Calculated properties

## Si(111) with one H bonded to every outermost Si atom, etch step (*Si)SiH3 + H2O(g) → *SiH + SiH3(OH)(g) (H2O breaking the last Si-Si back bond), simulation cell with a 1.15 nm² cross-section parallel to the surface
transition-state theory on r2SCAN+rVV10 results
remark: this method missed its lab check on barriers
log10 of the rate of passing over the activation barrier in s⁻¹ per available site, gas reactant at 1 Torr, 25 °C: -19.3
log10 of the rate of passing over the activation barrier in s⁻¹ per available site, gas reactant at 1 Torr, 250 °C: -10.0
log10 of the rate of passing over the activation barrier in s⁻¹ per available site, gas reactant at 1 Torr, 600 °C: -5.0
log10(k/s⁻¹) from the adsorbed state at 25 °C: -12.7

## α-cristobalite SiO2(101) with 4.9 single silanols per nm², reaction O-SiMe3* + H → O-SiMe2(CH2)* + H2 (hydrogen abstraction by a radical; following O-H* + SiMe3(NMe2) → O-SiMe3* + HNMe2; the grafted Si is bonded to one O of the surface), 1.63 nm² cell
transition-state theory on HSE06-D3(BJ)//r2SCAN+rVV10 results
remark: not checked against measurements
log10 of the gas-surface reaction rate in s⁻¹ per free site at a reactant gas pressure of 1 Torr and 100 °C: 1.4
log10 of the gas-surface reaction rate in s⁻¹ per free site at a reactant gas pressure of 1 Torr and 200 °C: 2.3
log10 of the gas-surface reaction rate in s⁻¹ per free site at a reactant gas pressure of 1 Torr and 300 °C: 2.8
log10 of the gas-surface reaction rate in s⁻¹ per free site at a reactant gas pressure of 1 Torr and 400 °C: 3.2